Calculated properties

Within r2SCAN, the (101) facet of MgZrAg in P4/nmm (12.6 Å thick film) is found to have a surface energy of 1.46 J/m2.

Within PBEsol, a Bi substitutional on Zr in SrZrGeO5 in C2/c (sublattice concentration 1/4) is found to have a calculated widest gap near the Fermi level of 2.162 eV and a calculated gap between filled and empty levels of 0.155 eV.